DFT results

According to r2SCAN+rVV10, WMoTe2Se2 (space group P-6m2) has a W 5d orbital occupancy per atom of 5.2, an occupied W 5d band center relative to the valence band maximum of -2.43 eV, a Mo 4d orbital occupancy per atom of 5.2, an occupied Mo 4d band center relative to the valence band maximum of -3.26 eV, a Te 5s orbital occupancy per atom of 1.8 and an occupied Te 5s band center relative to the valence band maximum of -11.38 eV.
According to r²SCAN, CuZn2Ga8 (space group C2/m) has a CIE 1976 lightness of 90, a CIELAB red-green coordinate a* of 0.00, a CIELAB yellow-blue coordinate b* of -1 and a C* (CIELAB color) of 1.